compound  space group  case  functional  remark  harmonic average of the effective mass of holes over crystal directions [m_e]
SnWO$_{5}$  I4mm, tetragonal  -  PBE  doubtful  1.610
Sn$_{3}$GeSi$_{2}$N$_{8}$  Pm, monoclinic  (100) plane strained biaxially by -1%  LDA  doubtful  1.481
CaZrMoO6  P312  -  PBEsol  doubtful  3.605
GeSi$_{3}$O$_{8}$  C2, monoclinic  -  GLLB-SC  -  2.931